DFT results

CdI(10$\bar{1}$4) surface in P$\bar{3}$m1; r²SCAN+rVV10 (remark: perhaps lowered by a distortion); surface energy: 0.21 J/m²
NaB$_3$Se$_5$ in Pna2$_1$; r2SCAN; electronic permittivity by r2SCAN: 4.91
In$_3$Ga$_3$As$_2$P$_4$ in I$\bar{4}$2d; r2SCAN; density: 4.84 g/cm³; energy above competing phases: 31 meV/atom; cohesive energy: 3.34 eV/atom
Hf2B2N in R-3m; the Boltzmann equation for a metal (r²SCAN, scaled by Ziman's formula, with PBEsol's spin-orbit correction); phonon-limited resistivity at 77 K by Ziman's formula in r2SCAN, with any correction for spin-orbit coupling: 1.26 μΩ cm
LaSbTe in P2$_1$/m; optB86b-vdW; net magnetic moment: 0.00 μB per atom
InSn$_3$Sb in Imm2; r²SCAN+rVV10; density: 5.63 g/cm³; energy above competing phases: 19 meV/atom; cohesive energy: 3.19 eV/atom; states at Fermi level: 0.00 per eV per atom
HgNpO4 in Immm; r²SCAN+U; calculated band gap: 1.68 eV
SbAsSe$_3$(01$\bar{1}$8) surface in R3m; r²SCAN+rVV10; surface energy: 0.28 J/m²
Cd8Te7Se in F-43m; r²SCAN+rVV10; density: 5.74 g/cm³; energy above competing phases: 7 meV/atom; cohesive energy: 2.45 eV/atom
Gd$_2$CuMnO$_6$ in P2$_1$/m; r²SCAN+U; formation energy: -2.68 eV per atom
BaTe$_2$O$_6$ in Cmcm; r²SCAN+rVV10; net magnetic moment: 0.00 μB per atom
Lu5BiPtSn5O21 in P-3m1; r2SCAN; formation energy: -2.50 eV per atom
FeSn$_2$SbO$_8$ in Immm; HSE06; free path beyond which half of the heat is carried at 300 K by the Boltzmann equation in HSE06: 74.0 nm; share of the heat-carrying phonons' scattering that is by four-phonon collisions at 300 K by the Boltzmann equation in HSE06: 3.1 %
LuOBr in R$\bar{3}$m; HSE06; calculated least direct gap: 5.16 eV
TaFeCoBe in F-43m; r2SCAN; formation energy: -0.11 eV per atom
ZnCo$_3$S$_4$ in I$\bar{4}$2m; r2SCAN; density: 4.18 g/cm³; energy above competing phases: 18 meV/atom; cohesive energy: 4.04 eV/atom